Calculated properties

According to mBEEF, 87R-SiC (+1.6% biaxial strain in the (0001) plane) has a calculated VBM–CBM gap of 2.39 eV. In the lab, unstrained SiC (α (hexagonal), P63mc) shows a band gap of 2.9 eV.